First-principles data

Crystal	Case	Functional	Remark	Initial-state Zn 1s core-level binding energy shift relative to the Zn average in the defect-free film [eV]	Initial-state chemical shift of the Zn 1s XPS binding energy from the same atom's defect-free value [eV]
amorphous gallium zinc oxide with an atomic Ga:Zn ratio of 1:5	Zn atom (neighbours O at 1.89, 1.90 and 1.91 Å; nearest metal Ga at 2.88 Å; 2.32 Å from the defect) at an O vacancy (charge +2; the missing O was bonded to 1 Ga and 3 Zn; nearest metals Zn at 2.3 Å, Zn at 2.4 Å, Zn at 2.5 Å, Ga at 3.1 Å and Zn at 3.4 Å)	r²SCAN	not checked against measurements; a learned potential made the glass; includes a lasting rearrangement of the glass; without the cell's charged background, about 0.2 eV higher per unit of positive charge; with the core hole its sign may differ	1.09	1.06
amorphous indium zinc oxide with an atomic In:Zn ratio of 1:5	Zn atom (bonded to 4 O; to 5 O without the defect; 2.31 Å from the defect) at an O vacancy (charge 0; the missing O was bonded to 2 In and 2 Zn; nearest metals Zn at 1.7 Å, In at 1.9 Å, In at 2.3 Å, Zn at 2.3 Å and Zn at 2.9 Å)	r²SCAN	not checked against measurements; a learned potential made the glass; it may ionize in a larger cell; with the core hole its sign may differ	0.06	0.49